Calculated properties

| Crystal | System | Method | Remark | ¹⁷O C_Q [MHz] |
|---|---|---|---|---|
| low-density amorphous InGaZnO₄ (5.53 g/cm³) | O atom (bonded to 4 In at 2.09 to 2.45 Å), defect-free, melt-quenched sample 2 | r2SCAN with semicore states | such values missed their lab check; a learned potential made the glass | -2.92 |